Computed values

CaZn$_{3}$F$_{8}$ (calcium zinc fluoride) (#221) by DFT-r2SCAN (remark: doubtful: the cell and its end members may not have kept one structure) -> enthalpy of mixing ΔH$_{mix}$ from the Fm-3m end members CaF$_{2}$ and ZnF$_{2}$ 32.91 meV/atom